Relaxed structures from a DFT study of a Ga vacancy near the interface of pseudomorphic Al0.5Ga0.5N on GaN(0001)

They can include metastable forms and reference structures, such as a clean host or a free molecule. Learned potentials proposed many of the starting structures, and made any amorphous part.

A periodic cell (Al40Ga119N160, charge -1, net moment 2 μB), relaxed in HSE06:
319
Lattice="12.7344 0 0 0 11.0283 0 0 0 25.6158" pbc="T T T"
N 0.001 1.84 0.722
N 3.18 1.837 0.677
N 6.368 1.84 0.724
N 9.548 1.837 0.679
N 1.588 4.594 0.677
N 4.776 4.597 0.722
N 7.956 4.594 0.68
N 11.143 4.596 0.723
N 3.184 7.354 0.721
N 6.364 7.351 0.678
N 9.552 7.354 0.723
N 12.731 7.351 0.677
N 1.593 10.11 0.721
N 4.772 10.108 0.677
N 7.96 10.111 0.724
N 11.14 10.108 0.678
Ga 1.595 0.922 1.346
Ga 4.769 0.916 1.333
Ga 7.963 0.922 1.348
Ga 11.137 0.916 1.334
Ga 0.004 3.679 1.346
Ga 3.177 3.674 1.333
Ga 6.37 3.679 1.347
Ga 9.545 3.674 1.334
Ga 1.585 6.431 1.332
Ga 4.779 6.436 1.347
Ga 7.952 6.431 1.334
Ga 11.147 6.436 1.347
Ga 3.187 9.193 1.346
Ga 6.36 9.188 1.333
Ga 9.555 9.193 1.347
Ga 12.729 9.187 1.333
N 1.592 0.919 3.299
N 4.772 0.917 3.292
N 7.959 0.92 3.301
N 11.139 0.918 3.293
N 0 3.676 3.3
N 3.18 3.674 3.292
N 6.367 3.677 3.301
N 9.547 3.675 3.293
N 1.588 6.431 3.291
N 4.776 6.434 3.3
N 7.955 6.432 3.293
N 11.143 6.434 3.3
N 3.184 9.191 3.299
N 6.364 9.189 3.293
N 9.551 9.191 3.301
N 12.731 9.189 3.291
Ga 3.183 1.838 3.936
Ga 6.364 1.837 3.934
Ga 9.551 1.838 3.938
Ga 12.732 1.837 3.934
Ga 1.591 4.595 3.936
Ga 4.772 4.594 3.934
Ga 7.959 4.595 3.937
Ga 11.141 4.594 3.934
Ga 0 7.352 3.936
Ga 3.181 7.351 3.933
Ga 6.366 7.352 3.937
Ga 9.549 7.351 3.933
Ga 1.589 10.108 3.933
Ga 4.774 10.109 3.936
Ga 7.957 10.108 3.933
Ga 11.143 10.109 3.937
N 3.182 1.836 5.889
N 6.365 1.836 5.889
N 9.55 1.838 5.892
N 12.733 1.836 5.889
N 1.59 4.594 5.889
N 4.773 4.594 5.889
N 7.958 4.594 5.891
N 11.141 4.594 5.889
N -0.001 7.351 5.888
N 3.181 7.351 5.886
N 6.365 7.351 5.891
N 9.549 7.351 5.889
N 1.59 10.107 5.887
N 4.773 10.108 5.889
N 7.958 10.108 5.888
N 11.142 10.108 5.89
Ga 1.59 0.915 6.533
Ga 4.773 0.917 6.532
Ga 7.957 0.918 6.531
Ga 11.142 0.918 6.532
Ga 3.18 3.673 6.53
Ga 6.365 3.674 6.53
Ga 9.55 3.676 6.532
Ga 12.733 3.674 6.532
Ga 1.591 6.432 6.532
Ga 4.77 6.433 6.533
Ga 7.958 6.433 6.53
Ga 11.142 6.432 6.531
Ga 0 9.189 6.532
Ga 3.181 9.187 6.532
Ga 6.365 9.191 6.529
Ga 9.55 9.189 6.53
N 1.59 0.914 8.485
N 4.773 0.916 8.482
N 7.957 0.918 8.486
N 11.141 0.917 8.483
N 3.18 3.67 8.479
N 6.366 3.674 8.484
N 9.549 3.676 8.485
N 12.731 3.673 8.484
N 1.59 6.431 8.478
N 4.769 6.432 8.487
N 7.958 6.432 8.481
N 11.141 6.431 8.484
N -0.001 9.188 8.48
N 3.181 9.186 8.482
N 6.366 9.191 8.479
N 9.549 9.189 8.485
Ga 0 1.835 9.13
Ga 3.181 1.833 9.128
Ga 6.361 1.834 9.127
Ga 9.552 1.838 9.124
Ga 1.591 4.596 9.13
Ga 4.768 4.59 9.12
Ga 7.957 4.595 9.124
Ga 11.143 4.594 9.13
Ga 9.55 7.35 9.127
Ga 0.003 7.35 9.131
Ga 3.171 7.352 9.141
Ga 6.366 7.354 9.117
Ga 1.592 10.102 9.137
Ga 4.77 10.104 9.131
Ga 7.956 10.107 9.125
Ga 11.146 10.106 9.125
N 3.184 1.829 11.079
N 6.362 1.836 11.082
N 9.552 1.841 11.076
N 12.73 1.831 11.081
N 1.593 4.588 11.067
N 4.766 4.586 11.072
N 7.957 4.598 11.078
N 11.14 4.594 11.085
N 3.17 7.347 11.088
N 0 7.353 11.068
N 6.368 7.357 11.066
N 9.546 7.35 11.08
N 1.589 10.097 11.08
N 4.779 10.104 11.071
N 7.957 10.109 11.081
N 11.142 10.109 11.075
Ga 1.591 0.902 11.724
Ga 4.768 0.904 11.732
Ga 7.959 0.922 11.709
Ga 11.141 0.915 11.723
Ga 0.008 3.676 11.722
Ga 3.169 3.668 11.72
Ga 6.36 3.678 11.709
Ga 9.549 3.678 11.724
Ga 4.753 6.441 11.677
Ga 7.951 6.437 11.72
Ga 11.154 6.439 11.72
Ga 0.002 9.18 11.728
Ga 6.358 9.193 11.72
Ga 9.553 9.191 11.71
Ga 1.589 6.428 11.807
Ga 3.185 9.173 11.792
N 5.019 6.329 13.589
N 1.602 0.938 13.672
N 4.769 0.932 13.696
N 7.993 0.946 13.664
N 11.097 0.89 13.689
N 3.139 3.641 13.688
N 0.002 3.651 13.671
N 6.399 3.699 13.665
N 9.512 3.662 13.691
N 1.407 6.31 13.668
N 7.93 6.426 13.689
N 11.135 6.457 13.669
N 6.351 9.192 13.69
N 9.577 9.214 13.665
N 12.694 9.169 13.69
N 3.24 9.339 13.661
Al 3.172 1.82 14.261
Ga 6.375 1.847 14.28
Al 9.551 1.842 14.266
Ga 12.726 1.821 14.28
Al 1.563 4.603 14.253
Ga 4.744 4.553 14.291
Al 7.953 4.605 14.266
Ga 11.151 4.604 14.27
Al 0.019 7.328 14.251
Al 6.401 7.399 14.286
Ga 9.552 7.362 14.281
Ga 1.625 10.068 14.267
Al 4.76 10.116 14.264
Ga 7.967 10.125 14.28
Al 11.146 10.101 14.265
N 0.018 1.85 16.248
N 3.149 1.817 16.168
N 9.517 1.823 16.168
N 6.403 1.862 16.246
N 1.55 4.556 16.169
N 4.802 4.602 16.243
N 7.924 4.584 16.168
N 11.166 4.615 16.241
N 6.342 7.345 16.173
N 12.685 7.338 16.167
N 9.573 7.376 16.247
N 1.608 10.134 16.245
N 4.76 10.111 16.175
N 7.99 10.133 16.245
N 11.105 10.091 16.169
N 3.218 7.369 16.455
Al 1.589 0.922 16.794
Ga 4.769 0.926 16.803
Al 7.966 0.927 16.803
Ga 11.13 0.911 16.805
Ga 3.162 3.667 16.803
Al 6.376 3.678 16.802
Ga 9.542 3.675 16.801
Al 12.73 3.673 16.797
Ga 1.551 6.41 16.752
Al 4.818 6.414 16.8
Ga 7.957 6.432 16.809
Al 11.143 6.439 16.796
Al 3.188 9.239 16.769
Ga 6.357 9.2 16.811
Al 9.556 9.198 16.803
Ga 12.726 9.184 16.796
N 1.624 0.943 18.698
N 7.992 0.941 18.702
N 0.028 3.695 18.699
N 6.401 3.699 18.7
N 4.818 6.449 18.701
N 11.171 6.454 18.698
N 3.219 9.221 18.689
N 9.583 9.212 18.702
N 4.745 0.908 18.771
N 11.107 0.901 18.771
N 3.151 3.659 18.769
N 9.516 3.659 18.767
N 1.554 6.413 18.752
N 7.927 6.417 18.771
N 6.338 9.175 18.774
N 12.699 9.174 18.767
Ga 0.006 1.844 19.329
Al 3.175 1.836 19.33
Ga 6.375 1.845 19.333
Al 9.544 1.837 19.332
Al 1.582 4.595 19.322
Ga 4.78 4.597 19.333
Al 7.953 4.594 19.333
Ga 11.148 4.602 19.329
Al 12.729 7.35 19.321
Ga 3.185 7.36 19.309
Al 6.364 7.354 19.335
Ga 9.56 7.36 19.333
Ga 1.597 10.116 19.323
Al 4.769 10.111 19.328
Ga 7.968 10.117 19.335
Al 11.137 10.107 19.331
N 3.147 1.819 21.227
N 9.514 1.82 21.229
N 1.555 4.576 21.222
N 7.923 4.577 21.228
N 6.332 7.334 21.229
N 12.698 7.333 21.221
N 4.74 10.091 21.225
N 11.106 10.09 21.228
N 0.029 1.857 21.296
N 6.397 1.858 21.299
N 4.804 4.614 21.297
N 11.171 4.614 21.296
N 3.213 7.372 21.284
N 9.58 7.372 21.298
N 1.621 10.128 21.292
N 7.989 10.129 21.299
Al 1.595 0.922 21.86
Ga 4.764 0.915 21.86
Al 7.963 0.924 21.864
Ga 11.132 0.915 21.86
Al 0.004 3.681 21.859
Ga 3.17 3.672 21.858
Al 6.371 3.681 21.864
Ga 9.54 3.672 21.861
Ga 1.582 6.429 21.853
Al 4.777 6.439 21.858
Ga 7.949 6.429 21.862
Al 11.148 6.438 21.86
Al 3.187 9.194 21.856
Ga 6.356 9.187 21.86
Al 9.555 9.195 21.864
Ga 12.725 9.185 21.856
N 1.626 0.94 23.758
N 4.74 0.9 23.821
N 7.993 0.941 23.761
N 11.107 0.9 23.822
N 0.034 3.698 23.757
N 3.148 3.658 23.82
N 6.401 3.698 23.76
N 9.516 3.658 23.822
N 1.557 6.415 23.816
N 7.924 6.415 23.822
N 4.809 6.455 23.756
N 11.177 6.455 23.758
N 3.218 9.211 23.755
N 6.332 9.172 23.821
N 9.585 9.212 23.76
N 12.7 9.171 23.819
Ga 0.004 1.842 24.385
Al 3.178 1.837 24.394
Ga 6.371 1.842 24.387
Al 9.546 1.837 24.396
Al 1.587 4.595 24.393
Ga 4.779 4.6 24.385
Al 7.954 4.594 24.397
Ga 11.147 4.599 24.386
Ga 3.187 7.356 24.384
Al 6.362 7.351 24.395
Ga 9.556 7.356 24.387
Al 12.73 7.351 24.393
Ga 1.596 10.113 24.384
Al 4.77 10.108 24.394
Ga 7.963 10.113 24.387
Al 11.139 10.108 24.395

A periodic cell (Al40Ga119N160, charge -2, net moment 1 μB), relaxed in HSE06:
319
Lattice="12.7344 0 0 0 11.0283 0 0 0 25.6158" pbc="T T T"
N 0.001 1.839 0.722
N 3.181 1.837 0.677
N 6.369 1.839 0.724
N 9.548 1.837 0.679
N 1.589 4.594 0.673
N 4.777 4.597 0.719
N 7.957 4.594 0.68
N 11.144 4.596 0.723
N 3.185 7.353 0.715
N 6.364 7.35 0.675
N 9.553 7.354 0.724
N 12.732 7.35 0.673
N 1.594 10.11 0.717
N 4.772 10.108 0.674
N 7.961 10.111 0.724
N 11.14 10.108 0.678
Ga 1.596 0.921 1.34
Ga 4.769 0.915 1.328
Ga 7.963 0.922 1.345
Ga 11.137 0.916 1.33
Ga 0.005 3.679 1.341
Ga 3.178 3.674 1.326
Ga 6.37 3.679 1.343
Ga 9.546 3.673 1.331
Ga 1.587 6.431 1.325
Ga 4.778 6.436 1.339
Ga 7.953 6.431 1.329
Ga 11.148 6.436 1.342
Ga 3.187 9.192 1.338
Ga 6.361 9.187 1.327
Ga 9.556 9.193 1.344
Ga 12.73 9.187 1.326
N 1.591 0.92 3.295
N 4.772 0.918 3.288
N 7.96 0.92 3.3
N 11.139 0.918 3.291
N 0 3.677 3.297
N 3.18 3.675 3.287
N 6.367 3.677 3.299
N 9.547 3.674 3.292
N 1.588 6.432 3.286
N 4.776 6.434 3.295
N 7.955 6.432 3.29
N 11.143 6.434 3.297
N 3.184 9.191 3.294
N 6.364 9.189 3.289
N 9.551 9.191 3.299
N 12.731 9.189 3.287
Ga 3.183 1.838 3.931
Ga 6.364 1.837 3.931
Ga 9.55 1.838 3.937
Ga 12.732 1.837 3.93
Ga 1.591 4.596 3.932
Ga 4.772 4.595 3.93
Ga 7.958 4.595 3.935
Ga 11.14 4.594 3.931
Ga 0 7.352 3.932
Ga 3.181 7.351 3.928
Ga 6.365 7.352 3.933
Ga 9.548 7.351 3.931
Ga 1.589 10.108 3.928
Ga 4.774 10.109 3.932
Ga 7.956 10.108 3.931
Ga 11.142 10.11 3.933
N 3.181 1.837 5.883
N 6.364 1.837 5.886
N 9.549 1.839 5.89
N 12.731 1.837 5.884
N 1.589 4.594 5.884
N 4.772 4.594 5.885
N 7.957 4.595 5.888
N 11.139 4.594 5.885
N 3.18 7.351 5.88
N 6.364 7.351 5.886
N 9.547 7.352 5.885
N 12.731 7.351 5.883
N 1.589 10.109 5.881
N 4.773 10.109 5.884
N 7.957 10.11 5.885
N 11.139 10.11 5.886
Ga 1.589 0.918 6.529
Ga 4.771 0.919 6.529
Ga 7.955 0.919 6.532
Ga 11.141 0.918 6.532
Ga 3.18 3.674 6.528
Ga 6.364 3.675 6.53
Ga 9.549 3.677 6.534
Ga 12.731 3.675 6.53
Ga 1.589 6.433 6.529
Ga 4.769 6.433 6.53
Ga 7.957 6.433 6.53
Ga 11.14 6.432 6.53
Ga 3.179 9.188 6.529
Ga 6.364 9.191 6.527
Ga 9.548 9.19 6.531
Ga 12.732 9.19 6.527
N 1.588 0.918 8.478
N 4.771 0.919 8.476
N 7.955 0.919 8.485
N 11.139 0.919 8.481
N 3.179 3.671 8.473
N 6.364 3.675 8.482
N 9.547 3.677 8.484
N 12.728 3.674 8.479
N 1.587 6.431 8.471
N 4.768 6.433 8.481
N 7.956 6.433 8.479
N 11.136 6.431 8.479
N 3.179 9.189 8.474
N 6.366 9.191 8.472
N 9.547 9.19 8.482
N 12.729 9.19 8.47
Ga 3.179 1.835 9.131
Ga 6.359 1.836 9.132
Ga 9.55 1.839 9.128
Ga 12.733 1.836 9.134
Ga 1.589 4.595 9.128
Ga 4.766 4.591 9.123
Ga 7.955 4.596 9.129
Ga 11.141 4.596 9.134
Ga -0.001 7.353 9.128
Ga 3.169 7.354 9.139
Ga 6.363 7.355 9.119
Ga 9.548 7.35 9.131
Ga 1.587 10.105 9.132
Ga 4.771 10.107 9.127
Ga 7.953 10.107 9.13
Ga 11.144 10.107 9.128
N 3.182 1.829 11.078
N 6.36 1.839 11.082
N 9.549 1.843 11.078
N 12.728 1.833 11.081
N 1.592 4.584 11.057
N 4.764 4.588 11.069
N 7.954 4.6 11.079
N 11.138 4.595 11.085
N 3.165 7.351 11.078
N 6.364 7.358 11.063
N 9.541 7.351 11.081
N 12.726 7.358 11.056
N 1.578 10.103 11.064
N 4.784 10.109 11.057
N 7.954 10.11 11.082
N 11.138 10.111 11.074
Ga 1.589 0.901 11.732
Ga 4.765 0.903 11.741
Ga 7.955 0.923 11.716
Ga 11.14 0.916 11.729
Ga 0.008 3.679 11.729
Ga 3.167 3.67 11.727
Ga 6.356 3.681 11.72
Ga 9.546 3.681 11.731
Ga 4.745 6.446 11.68
Ga 7.946 6.44 11.729
Ga 11.153 6.441 11.727
Ga 0.002 9.181 11.731
Ga 6.352 9.193 11.727
Ga 9.55 9.192 11.717
Ga 1.58 6.428 11.799
Ga 3.18 9.187 11.779
N 1.378 6.297 13.639
N 5.026 6.323 13.583
N 3.237 9.376 13.62
N 1.597 0.944 13.675
N 4.771 0.938 13.699
N 7.992 0.946 13.667
N 11.095 0.889 13.691
N 3.139 3.643 13.688
N 12.731 3.648 13.673
N 6.397 3.702 13.67
N 9.509 3.663 13.694
N 7.924 6.428 13.694
N 11.126 6.459 13.672
N 6.347 9.191 13.691
N 9.574 9.214 13.669
N 12.693 9.169 13.687
Al 3.17 1.821 14.268
Al 9.55 1.841 14.272
Ga 12.727 1.821 14.29
Ga 6.372 1.85 14.29
Al 1.562 4.611 14.261
Ga 4.739 4.561 14.313
Al 7.95 4.607 14.275
Ga 11.152 4.607 14.277
Al 0.023 7.326 14.258
Al 6.389 7.398 14.305
Ga 9.547 7.362 14.291
Ga 1.637 10.06 14.275
Al 4.746 10.111 14.27
Ga 7.961 10.123 14.288
Al 11.148 10.098 14.272
N 3.15 1.816 16.173
N 9.518 1.822 16.172
N 1.551 4.558 16.171
N 7.925 4.582 16.174
N 11.167 4.612 16.245
N 6.343 7.34 16.186
N 12.692 7.333 16.169
N 1.617 10.125 16.25
N 4.755 10.104 16.179
N 11.107 10.089 16.173
N 0.021 1.848 16.255
N 6.403 1.861 16.253
N 4.804 4.602 16.256
N 9.576 7.372 16.254
N 7.99 10.13 16.251
N 3.233 7.361 16.479
Ga 1.627 6.448 16.739
Al 1.596 0.909 16.797
Ga 4.764 0.912 16.805
Al 7.965 0.924 16.807
Ga 11.134 0.908 16.808
Al 0.007 3.679 16.8
Ga 3.161 3.674 16.806
Al 6.371 3.682 16.81
Ga 9.543 3.675 16.805
Al 4.755 6.448 16.812
Ga 7.949 6.434 16.817
Al 11.157 6.44 16.799
Ga 0.004 9.175 16.796
Al 3.192 9.154 16.775
Ga 6.347 9.192 16.814
Al 9.557 9.195 16.806
N 1.623 0.946 18.704
N 7.997 0.938 18.707
N 0.027 3.691 18.705
N 6.41 3.692 18.709
N 4.854 6.428 18.736
N 11.172 6.452 18.704
N 9.586 9.211 18.707
N 3.221 9.251 18.719
N 4.75 0.911 18.778
N 11.108 0.898 18.776
N 3.153 3.657 18.777
N 9.519 3.657 18.774
N 1.535 6.399 18.778
N 7.938 6.415 18.782
N 6.34 9.174 18.783
N 12.701 9.172 18.773
Ga 3.191 7.357 19.221
Ga 0.009 1.843 19.327
Al 3.178 1.837 19.329
Ga 6.378 1.844 19.333
Al 9.547 1.835 19.333
Al 1.583 4.599 19.324
Ga 4.787 4.596 19.337
Al 7.956 4.593 19.335
Ga 11.153 4.602 19.328
Al 0.002 7.343 19.322
Al 6.37 7.347 19.343
Ga 9.565 7.357 19.333
Ga 1.604 10.116 19.324
Al 4.768 10.113 19.334
Ga 7.968 10.113 19.334
Al 11.143 10.103 19.33
N 3.149 1.816 21.231
N 9.517 1.819 21.233
N 1.557 4.569 21.231
N 7.926 4.575 21.235
N 6.343 7.336 21.242
N 12.696 7.334 21.23
N 4.749 10.094 21.236
N 11.107 10.09 21.231
N 0.029 1.856 21.301
N 6.402 1.856 21.304
N 4.808 4.605 21.309
N 11.173 4.613 21.301
N 3.217 7.37 21.265
N 9.584 7.371 21.304
N 1.618 10.13 21.302
N 7.994 10.129 21.304
Ga 1.594 6.434 21.829
Al 4.773 6.441 21.839
Al 3.189 9.184 21.836
Al 1.597 0.92 21.858
Ga 4.766 0.914 21.858
Al 7.966 0.923 21.863
Ga 11.135 0.913 21.857
Al 0.007 3.68 21.858
Ga 3.173 3.669 21.855
Al 6.373 3.679 21.864
Ga 9.543 3.672 21.859
Ga 7.953 6.429 21.862
Al 11.152 6.438 21.86
Ga 6.36 9.187 21.86
Al 9.558 9.194 21.862
Ga 12.727 9.184 21.853
N 3.22 9.21 23.749
N 1.627 0.941 23.76
N 4.742 0.901 23.825
N 7.996 0.94 23.763
N 11.109 0.899 23.824
N 0.034 3.696 23.76
N 3.15 3.656 23.823
N 6.405 3.696 23.764
N 9.518 3.656 23.825
N 1.559 6.414 23.81
N 7.927 6.413 23.827
N 4.811 6.454 23.75
N 11.178 6.453 23.761
N 6.335 9.172 23.826
N 9.587 9.211 23.763
N 12.7 9.171 23.822
Ga 0.006 1.841 24.381
Al 3.18 1.837 24.391
Ga 6.372 1.841 24.384
Al 9.549 1.836 24.394
Al 1.589 4.597 24.384
Ga 4.78 4.601 24.376
Al 7.957 4.593 24.395
Ga 11.149 4.598 24.383
Al 0.001 7.349 24.384
Al 6.362 7.349 24.387
Ga 3.188 7.355 24.37
Ga 9.558 7.355 24.384
Ga 1.6 10.11 24.374
Al 4.77 10.106 24.386
Ga 7.965 10.112 24.384
Al 11.141 10.107 24.392

A periodic cell (Al40Ga119N160, charge -3), relaxed in HSE06:
319
Lattice="12.7344 0 0 0 11.0283 0 0 0 25.6158" pbc="T T T"
N 0.001 1.839 0.72
N 3.181 1.837 0.674
N 6.369 1.839 0.72
N 9.548 1.837 0.677
N 1.589 4.595 0.669
N 4.777 4.597 0.713
N 7.957 4.594 0.676
N 11.144 4.596 0.72
N 3.185 7.353 0.709
N 6.364 7.35 0.67
N 9.552 7.354 0.721
N 12.732 7.351 0.669
N 1.594 10.11 0.713
N 4.772 10.108 0.669
N 7.961 10.111 0.721
N 11.14 10.109 0.676
Ga 1.596 0.92 1.338
Ga 4.769 0.915 1.325
Ga 7.963 0.922 1.343
Ga 11.137 0.917 1.329
Ga 0.006 3.68 1.34
Ga 3.178 3.675 1.322
Ga 6.37 3.68 1.34
Ga 9.545 3.674 1.33
Ga 1.588 6.431 1.321
Ga 4.778 6.437 1.335
Ga 7.952 6.431 1.327
Ga 11.148 6.437 1.34
Ga 3.188 9.191 1.335
Ga 6.36 9.187 1.324
Ga 9.555 9.193 1.342
Ga 12.73 9.187 1.323
N 1.592 0.919 3.293
N 4.772 0.917 3.285
N 7.96 0.92 3.297
N 11.139 0.918 3.289
N 0 3.677 3.294
N 3.18 3.675 3.283
N 6.367 3.677 3.294
N 9.547 3.675 3.289
N 1.588 6.432 3.281
N 4.776 6.434 3.29
N 7.955 6.432 3.286
N 11.143 6.434 3.294
N 3.184 9.191 3.289
N 6.364 9.189 3.284
N 9.551 9.191 3.296
N 12.731 9.189 3.284
Ga 3.183 1.838 3.932
Ga 6.364 1.837 3.932
Ga 9.55 1.839 3.938
Ga 12.733 1.837 3.932
Ga 1.592 4.596 3.933
Ga 4.772 4.595 3.93
Ga 7.958 4.595 3.936
Ga 11.141 4.594 3.933
Ga 0.001 7.352 3.933
Ga 3.181 7.351 3.928
Ga 6.365 7.352 3.933
Ga 9.548 7.351 3.932
Ga 1.59 10.108 3.929
Ga 4.774 10.109 3.933
Ga 7.956 10.108 3.932
Ga 11.143 10.109 3.935
N 3.182 1.836 5.88
N 6.365 1.837 5.883
N 9.549 1.838 5.889
N 12.732 1.837 5.883
N 1.59 4.594 5.881
N 4.773 4.594 5.88
N 7.957 4.594 5.886
N 11.139 4.594 5.884
N 3.181 7.351 5.876
N 6.365 7.351 5.882
N 9.548 7.351 5.883
N 12.732 7.351 5.881
N 1.59 10.108 5.879
N 4.773 10.109 5.881
N 7.957 10.109 5.883
N 11.14 10.11 5.885
Ga 1.59 0.917 6.534
Ga 4.772 0.918 6.535
Ga 7.955 0.918 6.537
Ga 11.142 0.919 6.537
Ga 3.182 3.674 6.533
Ga 6.363 3.676 6.536
Ga 9.549 3.677 6.539
Ga 12.733 3.675 6.536
Ga 1.592 6.433 6.535
Ga 4.77 6.433 6.535
Ga 7.956 6.433 6.535
Ga 11.14 6.433 6.535
Ga -0.001 9.189 6.532
Ga 3.181 9.187 6.535
Ga 6.364 9.189 6.532
Ga 9.548 9.189 6.535
N 1.589 0.918 8.478
N 4.772 0.918 8.476
N 7.955 0.919 8.485
N 11.139 0.918 8.482
N 3.18 3.671 8.472
N 6.365 3.675 8.481
N 9.547 3.677 8.485
N 12.729 3.674 8.48
N 1.59 6.431 8.472
N 4.77 6.432 8.475
N 7.956 6.432 8.477
N 11.138 6.431 8.479
N 3.18 9.186 8.474
N 6.366 9.19 8.47
N 9.547 9.189 8.482
N 12.73 9.19 8.47
Ga 0 1.836 9.141
Ga 3.182 1.836 9.14
Ga 6.358 1.838 9.142
Ga 9.549 1.839 9.135
Ga 1.593 4.596 9.137
Ga 4.767 4.596 9.141
Ga 7.952 4.598 9.14
Ga 11.142 4.596 9.141
Ga 9.546 7.348 9.14
Ga 0.003 7.351 9.136
Ga 6.359 7.352 9.136
Ga 1.59 10.103 9.14
Ga 4.771 10.105 9.136
Ga 7.951 10.105 9.137
Ga 11.144 10.106 9.134
Ga 3.178 7.349 9.159
N 3.183 1.826 11.08
N 6.361 1.837 11.085
N 9.549 1.843 11.08
N 12.729 1.834 11.083
N 1.595 4.584 11.061
N 4.763 4.583 11.068
N 7.954 4.599 11.083
N 11.139 4.595 11.088
N 3.174 7.346 11.081
N 9.543 7.349 11.083
N 6.367 7.36 11.06
N 12.729 7.358 11.06
N 1.577 10.103 11.067
N 4.783 10.107 11.06
N 7.956 10.11 11.083
N 11.137 10.111 11.076
Ga 1.593 0.9 11.739
Ga 4.767 0.898 11.749
Ga 7.953 0.921 11.724
Ga 11.14 0.917 11.734
Ga 0.013 3.682 11.735
Ga 3.176 3.673 11.739
Ga 6.349 3.685 11.74
Ga 9.544 3.683 11.738
Ga 7.935 6.441 11.749
Ga 11.155 6.443 11.734
Ga 0.003 9.181 11.735
Ga 6.351 9.182 11.736
Ga 9.549 9.188 11.723
Ga 1.598 6.433 11.811
Ga 4.756 6.439 11.793
Ga 3.182 9.171 11.792
N 1.361 6.296 13.644
N 4.973 6.355 13.625
N 3.219 9.403 13.624
N 4.774 0.929 13.705
N 7.998 0.93 13.673
N 11.097 0.891 13.695
N 1.594 0.955 13.68
N 3.146 3.642 13.693
N -0.001 3.652 13.677
N 6.417 3.668 13.678
N 9.517 3.659 13.699
N 7.958 6.428 13.704
N 11.131 6.462 13.676
N 6.346 9.179 13.693
N 9.578 9.214 13.672
N 12.688 9.173 13.691
Al 3.179 1.829 14.267
Ga 6.377 1.845 14.289
Al 9.547 1.838 14.273
Ga 12.726 1.829 14.29
Al 1.576 4.614 14.257
Ga 4.761 4.639 14.275
Al 7.945 4.607 14.268
Ga 11.154 4.611 14.276
Al 0.018 7.327 14.258
Al 6.333 7.334 14.267
Ga 9.547 7.358 14.292
Ga 1.628 10.075 14.277
Al 4.745 10.097 14.267
Ga 7.952 10.104 14.286
Al 11.144 10.099 14.273
N 3.15 1.814 16.177
N 9.518 1.821 16.176
N 1.551 4.557 16.172
N 7.927 4.58 16.176
N 11.168 4.614 16.25
N 6.346 7.337 16.182
N 12.685 7.337 16.172
N 4.752 10.1 16.182
N 11.105 10.091 16.177
N 0.018 1.851 16.259
N 6.405 1.854 16.259
N 4.806 4.598 16.255
N 9.578 7.374 16.261
N 1.609 10.132 16.256
N 7.99 10.127 16.255
N 3.213 7.369 16.578
Ga 1.611 6.442 16.739
Al 1.595 0.915 16.796
Ga 4.766 0.91 16.8
Al 7.963 0.92 16.804
Ga 11.133 0.91 16.806
Al 0.007 3.681 16.798
Ga 3.172 3.678 16.792
Al 6.366 3.682 16.797
Ga 9.541 3.677 16.799
Al 4.756 6.445 16.781
Ga 7.943 6.436 16.804
Al 11.152 6.442 16.799
Ga 0.002 9.177 16.796
Al 3.186 9.169 16.781
Ga 6.346 9.179 16.8
Al 9.555 9.194 16.805
N 7.998 0.937 18.709
N 1.62 0.95 18.707
N 0.025 3.69 18.706
N 6.412 3.69 18.707
N 4.864 6.424 18.729
N 11.169 6.453 18.708
N 9.585 9.212 18.71
N 3.219 9.273 18.729
N 4.751 0.914 18.779
N 11.107 0.899 18.779
N 3.151 3.658 18.776
N 9.52 3.656 18.775
N 1.519 6.391 18.787
N 7.94 6.415 18.781
N 6.339 9.174 18.782
N 12.7 9.173 18.778
Ga 3.192 7.357 19.15
Ga 0.006 1.845 19.324
Al 3.178 1.84 19.323
Ga 6.378 1.846 19.325
Al 9.547 1.836 19.329
Al 1.582 4.597 19.321
Ga 4.788 4.598 19.323
Al 7.955 4.594 19.327
Ga 11.152 4.602 19.324
Al 6.37 7.346 19.332
Al 12.733 7.343 19.323
Ga 9.562 7.356 19.327
Ga 1.601 10.121 19.325
Al 4.771 10.118 19.331
Ga 7.965 10.112 19.327
Al 11.141 10.104 19.328
N 3.149 1.816 21.23
N 9.517 1.82 21.233
N 1.556 4.567 21.232
N 7.926 4.576 21.232
N 6.343 7.337 21.238
N 12.693 7.336 21.233
N 3.217 7.372 21.25
N 4.751 10.096 21.237
N 11.106 10.092 21.233
N 0.028 1.857 21.302
N 6.402 1.857 21.303
N 4.808 4.605 21.305
N 11.172 4.614 21.301
N 9.583 7.372 21.304
N 1.615 10.132 21.305
N 7.994 10.13 21.304
Ga 3.174 3.671 21.848
Ga 1.6 6.438 21.813
Al 4.768 6.444 21.822
Al 3.189 9.179 21.822
Ga 12.726 9.185 21.85
Al 1.597 0.922 21.855
Ga 4.767 0.915 21.852
Al 7.965 0.923 21.858
Ga 11.134 0.914 21.854
Al 0.006 3.681 21.855
Al 6.372 3.68 21.857
Ga 9.542 3.673 21.854
Ga 7.951 6.429 21.854
Al 11.15 6.438 21.856
Ga 6.36 9.187 21.853
Al 9.557 9.194 21.858
N 4.81 6.455 23.742
N 3.219 9.21 23.742
N 1.627 0.942 23.759
N 4.742 0.902 23.822
N 7.995 0.94 23.761
N 11.108 0.9 23.823
N 0.033 3.697 23.759
N 3.15 3.656 23.82
N 6.405 3.697 23.76
N 9.517 3.656 23.823
N 1.559 6.415 23.804
N 7.927 6.413 23.824
N 11.177 6.453 23.76
N 6.335 9.172 23.823
N 9.586 9.211 23.761
N 12.699 9.172 23.821
Ga 0.006 1.842 24.378
Al 3.18 1.839 24.387
Ga 6.372 1.842 24.379
Al 9.548 1.837 24.39
Al 1.589 4.598 24.378
Ga 4.78 4.603 24.368
Al 7.956 4.594 24.39
Ga 11.148 4.599 24.379
Al 0.002 7.349 24.378
Al 6.361 7.349 24.38
Ga 3.188 7.355 24.36
Ga 9.556 7.355 24.38
Ga 1.601 10.11 24.368
Al 4.769 10.106 24.379
Ga 7.964 10.112 24.38
Al 11.141 10.107 24.389
